Simulation summary

Ba1 Cu1 Ga1 Zn1 [R3m] by r2SCAN => mean Bader effective charge QB of Ba 1.13 e, mean Bader effective charge QB of Cu -0.46 e, mean Bader effective charge QB of Zn -0.20 e, mean Bader effective charge QB of Ga -0.47 e
Al8 Cr4 Lu1 [I4/mmm] by r2SCAN => mean Bader effective charge QB of Lu 1.56 e, mean Bader effective charge QB of Cr -0.59 e, mean Bader effective charge QB of Al 0.10 e
Ga1 Ru2 Sc3 [P4/mmm] by r2SCAN => mean Bader effective charge QB of Sc 1.48 e, mean Bader effective charge QB of Ru -1.65 e, mean Bader effective charge QB of Ga -1.16 e
CmMnPO [P4/nmm] by r2SCAN => mean net Bader charge per curium atom 1.99 e, mean Bader effective charge QB of Mn 0.79 e, mean Bader effective charge QB of P -1.45 e, mean Bader effective charge QB of O -1.32 e
C16H13N3O6S [P-1] by r2SCAN+rVV10 => mean Bader effective charge QB of C 0.23 e, mean Bader effective charge QB of H 0.14 e, mean Bader effective charge QB of O -1.04 e, mean Bader effective charge QB of N -0.81 e, mean Bader effective charge QB of S 3.15 e
Ba1 Cl8 Ge2 Mn1 [P-1] by r2SCAN+U+rVV10 => mean Bader effective charge QB of Ba 1.66 e, mean Bader effective charge QB of Mn 1.45 e, mean Bader effective charge QB of Ge 1.16 e, mean Bader effective charge QB of Cl -0.68 e
TiTa5Fe6 [Immm] by r2SCAN => mean Bader effective charge QB of Ti 1.32 e, mean Bader effective charge QB of Ta 0.81 e, mean Bader effective charge QB of Fe -0.90 e
Tb2Rh3Si5 [C2/c] by r2SCAN => mean Bader effective charge QB of Tb 1.62 e, mean Bader effective charge QB of Rh -1.30 e, mean Bader effective charge QB of Si 0.14 e